Calculated properties

- N on O's site in amorphous InGaZnO4, at an O site originally bonded to Ga at 1.90 Å, Zn at 2.13 Å, In at 2.18 Å, In at 2.25 Å: HSE06 (relaxed in HSE06) (remark: a learned potential made the glass; not checked against measurements, and a related check on crystals missed; one site in one model) E_CBM - E(+1/0) 0.96 eV, E_CBM - E(0/−1) 1.04 eV, E(+1/−1) - E_VBM 1.64 eV, E(+1/0) - E_VBM 1.67 eV, E(0/−1) - E_VBM 1.60 eV